Computed values

| formula | space group | system | method | remark | isotropic ¹⁴N hyperfine coupling a [MHz] | axial ¹⁴N hyperfine coupling b (A∥ = a + 2b) [MHz] |
|---|---|---|---|---|---|---|
| wurtzite GaN | P63mc | Ru on Ga's site, charge +2, spin 1/2, about Cs symmetry, nucleus: N with 1 Ru at 1.93 Å and 3 Ga at 2.02 to 2.03 Å, 1.93 Å from the atom with the most spin | r²SCAN on HSE06 geometries | in a test radical the isotropic part was over 25% off the all-electron value | 3.66 | 4.14 |